According to LDA, neutral Sb_In in ordered In0.5Ga0.5Sb (P3m1, #156) (36-atom cell, from the pure elements) (remark: doubtful: it includes the strain energy of another functional's geometry) has an energy of formation of 1.35 eV.

According to PBE, the (100) surface of Nb2AsP (Imm2) (6.8 Å film) has an E_surf of 2.32 J/m².

According to r2SCAN, a (0 0 1)-oriented Fe2CoNi surface (Cmcm, #63) (6.1 Å film) has a total magnetic moment per atom of 2.14 Bohr magnetons per atom.

At the r2SCAN level, Si substituting for In (next to 4 As) in In2PAs (R3m) (6.25% Si) shows a unit-cell parameter a of 4.238 angstrom, a unit-cell parameter c of 41.41 angstrom, an avg. dopant–NN distance (4 neighbors) of 2.427 angstrom and an atomic volume change ΔΩ/Ω0 of -0.992 %.

At the r2SCAN level, the (001) surface of Ni2GeSi (P21/m) (17.0 Å film) shows a DOS within ~0.2 eV of EF of 0.323 states/eV per atom.

According to MACE-MPA-0+D3(BJ) (machine-learned potential), BiSbSeTe2 (P2_1/m, #11) has a V/N of 31.1 Å^3/atom.

According to PBE, a (101)-oriented film of ZrO2 (about 15 Å thick) has an ionization potential of 6.90 eV.

At the PBEsol level, ordered Ga0.8Al0.2As (I-4, #82) shows a V/N of 23.0 Å^3/atom.

At the r²SCAN+rVV10 level, S_Br in MnNbBr6 (P-31m, #162) (16.7% S) shows a DOS within ~0.4 eV of EF of 0.066 states/eV per atom, a DOS spin polarization near EF of 23.92 %, a net spin magnetic moment per cell of 5 μ_B and a largest local spin magnetic moment μ_spin of 4.388 μ_B.

At the PBE level, Ru_Co (site 2 of 2) in Co3NiSi8 (Fmmm, #69) (1 in 6) shows an energy of substitution of 0.77 eV.

At the HSE06 level, ordered Sc0.5In0.5N (P4/mmm, #123) shows a calculated smallest direct gap of 2.261 eV.

At the PBE level, Sr2VTaO6 (P4/mmm, #123) shows a V/N of 12.8 Å^3/atom.

At the r2SCAN level, Ge substituting for Ti in HfTiN2 (Pmmn) (1 in 8) shows an energy of substitution of 5.87 eV.

According to EAM (force field), a (11-20)-oriented PtAu surface (P-6m2, #187) (7.0 Å film) has an E_surf of 1.59 J/m².

At the PBE+D3 level, a (1 0 0)-oriented ordered Ga0.8Al0.2P0.2As0.8 surface (I-4m2, #119) (6.0 Å film) shows an ionization potential of 4.98 eV.

At the r2SCAN level, Sc2CuAg (Fm-3m) (remark: doubtful: it includes the strain energy of another functional's geometry) shows an excess enthalpy over a mechanical mixture of Pm-3m ScAg and Pm-3m ScCu of 23.80 meV per atom.